ordered Sn0.1Si0.9 (Cc) | r2SCAN | bulk modulus 89 GPa
IrSr4O6 (R-3c) | HSE06 | computed band gap 1.41 eV